{"formula": "Ti(HN(CH3)2)(N(CH3)2)2Cp(NH) adsorbed on N/Ti-terminated TiN(100)", "xc": "rev-vdW-DF2", "nearest surface N distance from adsorbate Ti [Å]": 2.05, "minimum Ti-Ti bond length between adsorbate and surface [Å]": 2.88, "nearest surface Ti distance from adsorbate N [Å]": 1.98, "nearest surface Ti distance from adsorbate C [Å]": 2.65, "maximum Ti–N bond distance in the adsorbate [Å]": 2.60, "maximum C–N bond distance in the adsorbate [Å]": 1.48}